DFT results

compound & symmetry & case & method & DOS near E$_F$ (about ±0.2 eV) [states/eV per atom] & strain energy [meV atom⁻¹] & longitudinal stress in uniaxial tension (+) or compression (−) [GPa] \\
\hline
NbO & Pm$\bar{3}$m, No. 221 & +0.5% uniaxial strain parallel to [111] & LDA & 0.391 & 0.301 & 1.593 \\